Simulation summary

Crystal & Space group & Theory & Formation enthalpy [eV/atom] \\
\hline
ZrNbAs & I4/mmm & r2SCAN & -0.95 \\
NbGaGe & Cmcm & r2SCAN & -0.35 \\
InAlS2 & I4/mcm & rev-vdW-DF2 & -0.92 \\
KAgBi3 & I4mm & r2SCAN & -0.13 \\